Computed values

arsenopyrite FeAsS by DFT (r2SCAN) → 44 component of the elastic stiffness tensor in Voigt notation 122 GPa, 55 component of the elastic stiffness tensor in Voigt notation 111 GPa, 66 component of the elastic stiffness tensor in Voigt notation 136 GPa, 15 component of the elastic stiffness tensor in Voigt notation 13.4 GPa, 25 component of the elastic stiffness tensor in Voigt notation -17.4 GPa, 35 component of the elastic stiffness tensor in Voigt notation -26.6 GPa
MoInCa₂O₆ (P2₁/c) by r2SCAN+U → 44 component of the elastic stiffness tensor in Voigt notation 81.0 GPa, 55 component of the elastic stiffness tensor in Voigt notation 68.3 GPa, 66 component of the elastic stiffness tensor in Voigt notation 79.3 GPa, 15 component of the elastic stiffness tensor in Voigt notation -5.2 GPa, 25 component of the elastic stiffness tensor in Voigt notation 4.5 GPa, 35 component of the elastic stiffness tensor in Voigt notation -1.7 GPa
BaEr2S4 (Pnma) by DFT (r2SCAN) → 11 component of the elastic stiffness tensor in Voigt notation 106 GPa, 12 component of the elastic stiffness tensor in Voigt notation 36.5 GPa, 13 component of the elastic stiffness tensor in Voigt notation 42.3 GPa, 22 component of the elastic stiffness tensor in Voigt notation 127 GPa, 23 component of the elastic stiffness tensor in Voigt notation 49.1 GPa, 33 component of the elastic stiffness tensor in Voigt notation 119 GPa
GeO₂ (I4̄m2) by DFT (r2SCAN) → 11 component of the elastic stiffness tensor in Voigt notation 52.1 GPa, 12 component of the elastic stiffness tensor in Voigt notation 29.1 GPa, 13 component of the elastic stiffness tensor in Voigt notation 11.9 GPa, 33 component of the elastic stiffness tensor in Voigt notation 43.3 GPa, 44 component of the elastic stiffness tensor in Voigt notation 23.4 GPa, 66 component of the elastic stiffness tensor in Voigt notation 16.8 GPa